DFT results

Compound  Symmetry  Method  Result
BeWN2  R3m  r2SCAN meta-GGA  highest hole effective mass in any crystal direction 0.94 m_0; energy separation to the next band at the valence band maximum 3.00 eV; closest approach in energy of the next band to the lowest conduction band in the vicinity of the CBM 0.59 eV; closest approach in energy of the top valence band to the next lower band around the VBM 3.00 eV
TlB6  Pm-3m  DFT (PBEsol)  ω_log 29.9 meV; clean-limit London penetration depth 53 nm; superconducting coherence length in the clean limit 92 nm; relative spread of the superconducting gap Δk across the Fermi surface 61 %; twice the first moment of the Eliashberg function α²F(ω) 2160 meV²